| Crystal | Space group | System | Method | Remark | Result |
|---|---|---|---|---|---|
| monoclinic ZrO2 | P21/c | As on Zr's site, with the pure elements as reservoirs | rev-vdW-DF2 with HSE06 band edges | not checked against measurements | defect formation enthalpy with the Fermi energy at midgap 7.59 eV; equilibrium charge state for a mid-gap Fermi level -1 e |
| gaseous SnCl2(OH2) | - | name: aquadichlorotin | ωB97M-V//ωB97X-D3(BJ) | - | Cl 3p contribution to the hole orbital after ionisation without geometry relaxation 46 %; Sn 5s contribution to the hole orbital after ionisation without geometry relaxation 31 %; Sn 5p contribution to the hole orbital after ionisation without geometry relaxation 20 %; root-mean-square (RMS) radius of the orbital from which the electron is removed in vertical ionization 2.1 Å |
| NH₂ on Rh(111) | - | 1.01 nm² cell | r2SCAN+rVV10//rev-vdW-DF2 | at best metastable in rev-vdW-DF2; the slab's lower magnetic state isn't used | average formation energy per adsorbed species at 12.9 per square nanometre, relative to NH₃ and H₂ in the gas phase 0.09 eV |
| the gas-phase dissociation InF3 → InF2 + F | - | - | ωB97M-V//ωB97X-D3(BJ) | not checked against measurements | bond cleavage energy at 0 K 4.35 eV |
| dissociative electron capture by gaseous MgF(NH₂) to give Mg(NH₂) + F⁻ | - | - | PBE0-D3(BJ)//ωB97X-D3(BJ) | not checked against measurements | thermochemical onset at 0 K 2.61 eV |
| diamond cubic Si | Fd-3m | B_{Si}–In_{Si}, in its lowest form at each charge | DD-r2SCAN | - | relaxation volume ΔV_rel of the -1 charge state, Fermi energy at the valence band edge -4.8 Å³; relaxation volume (charge state -1, electron reservoir at the CBM) -2.0 Å³; sensitivity of the defect formation energy to biaxial tensile strain in the (001) plane, charge state -1, electron chemical potential at the VBM 37 meV/%; strain derivative of the defect formation energy for uniaxial stress along [110] (tensile strain positive), charge state -1, EF at the VBM, minimum over defect orientations 1 meV/%; max ∂E_form/∂ε for [110] uniaxial stress, tension positive, maximum taken over orientations, charge state q = -1, εF = VBM 34 meV/% |
| gas-phase dissociation WO2(OEt)2⁺ → WO2(OEt)⁺ + OEt | - | - | ωB97M-V//ωB97X-D3(BJ) | not checked against measurements; a structure keeps a stray imaginary mode | D(0 K) 3.42 eV |
| Cd-doped wurtzite ZnS with Cd on 25% of cation sites | - | stress-free, one quasi-random Zn36Cd12S48 cell, single domain | r2SCAN+rVV10 | not checked against measurements | elastic stiffness coefficient c11 (Voigt notation) 115 GPa; elastic stiffness coefficient c12 (Voigt notation) 60 GPa; elastic stiffness coefficient c13 (Voigt notation) 49 GPa; elastic stiffness coefficient c33 (Voigt notation) 135 GPa; elastic stiffness coefficient c44 (Voigt notation) 24 GPa |
| cubic C | Fd-3m | C primary knock-on atom (PKA), bonded to 4 C, 184-atom cell at 0 K, kicked along [-1 -0.32 -0.49], 54° from pointing at a bonded neighbour, on a line that passes 0.4 Å from the C atom 2.9 Å ahead, one trajectory after a recoil of 42.8 eV | r2SCAN molecular dynamics | - | kinetic energy of the primary knock-on atom at 24.88 fs 1.72 eV; kinetic energy of the primary knock-on atom at 36.68 fs 1.43 eV; kinetic energy of the primary knock-on atom at 53.62 fs 0.18 eV; kinetic energy of the primary knock-on atom at 81.84 fs 0.14 eV; kinetic energy of the primary knock-on atom at 120.42 fs 0.12 eV |
| clean InAs(110) slab | - | etch step HBr(g) → Br (on 1 In) + H (on 1 As) (HBr splitting its H-Br bond, starting over In and As), 1.57 nm² cell | r2SCAN+rVV10 | - | zero-point energy contribution to the activation energy from the adsorbed state -0.08 eV; zero-point correction to the apparent activation barrier, measured from the separated reactants -0.05 eV; zero-point energy change upon adsorption prior to reaction 0.03 eV; zero-point energy correction to the reaction energy, from separated reactants to product 0.06 eV |
| Al(CH₃)BrCl* dissociation to Al(CH₃)Br* + Cl* on the Al₃Sc(111) surface exposing both Al and Sc | - | - | rev-vdW-DF2 | this method puts whole depositions too far uphill | ΔEr (each adsorbed species calculated separately) -0.12 eV |
| rupture of the silicon–oxygen bond of the low-k organosilicate model compound Si(CH₃)₃-OH by HF in an aqueous medium | - | 3 further explicit waters, etchant at 1 mol/L, direct path with no adduct | PBE0-D3(BJ)/SMD//B3LYP-D4 | this method missed its lab check | relative Gibbs energy of the pre-reactive complex (25 °C, separated reactants as zero) 19.3 kJ/mol; free-energy barrier from the separated reactants for Si–F bond formation and Si–O bond cleavage at 25 °C 100.5 kJ/mol; ΔG of the product complex vs. separated reactants (25 °C) 3.3 kJ/mol |
| a-In–Ga–Zn–O with cation ratio In:Ga:Zn = 2:1:3 | - | In atom (neighbours O at 2.08, 2.12, 2.18, 2.21, 2.27 and 2.29 Å; nearest metal Zn at 3.11 Å; 3.53 Å from the defect) at an O vacancy (charge +1; the missing O was bonded to 2 In and 2 Zn; nearest metals Zn at 2.0 Å, In at 2.1 Å, In at 2.4 Å, Zn at 2.8 Å and In at 3.4 Å) | LAK on r2SCAN geometries | a learned potential made the glass; it may ionize in a larger cell; this form is never the stable one in HSE06 | s-channel spin population in the atom's projector augmented-wave sphere 0.003 electrons; p-orbital spin population in the atom's PAW sphere -0.001 electrons; l = 2 spin population in the atom's PAW augmentation sphere 0.000 electrons |
| Si nitride Si-N bond cleavage by F⁻ (Si(OH)F₂-NHSiH₃ cluster, water as solvent) | - | 3 further explicit waters, etchant at 1 mol/L, an alternative to the lowest path found, associative path | ωB97M-V/SMD//B3LYP-D4 | this method missed its lab check; ωB97M-V's Si-N barriers are far below those from measured etch rates | Gibbs free energy barrier at 25 °C (largest rise from the reactants or any preceding minimum) 67.8 kJ/mol |
| a-In–Ga–Zn–O with cation ratio In:Ga:Zn = 4:2:3 | - | In atom (neighbours O at 2.06, 2.16, 2.20, 2.22 and 2.34 Å; nearest metal Ga at 2.97 Å; 2.31 Å from the defect) at an O vacancy (charge +1; the missing O was bonded to 2 In and 2 Zn; nearest metals In at 1.9 Å, Zn at 2.2 Å, In at 2.3 Å, Zn at 2.6 Å and In at 3.4 Å) | LAK on r2SCAN geometries | not checked against measurements; a learned potential made the glass; the isotropic part lacks core polarization; this form is never the stable one in HSE06 | isotropic hyperfine parameter a for In-115 1063 MHz; smallest-magnitude eigenvalue of the In-115 hyperfine matrix 1014 MHz; ¹¹⁵In hyperfine coupling tensor principal component (intermediate in magnitude) 1016 MHz; largest-magnitude eigenvalue of the In-115 hyperfine matrix 1159 MHz |
| gas-phase reaction CFCl3 → CCl3 + F | - | - | a collision-limit estimate on CCSD(T)//PBE0-D3(BJ) | not checked against measurements | common logarithm of an upper bound on the high-pressure-limit rate constant in s⁻¹ at 200 °C -30.2; common logarithm of an upper bound on the high-pressure-limit rate constant in s⁻¹ at 300 °C -21.9; common logarithm of an upper bound on the high-pressure-limit rate constant in s⁻¹ at 400 °C -16.0 |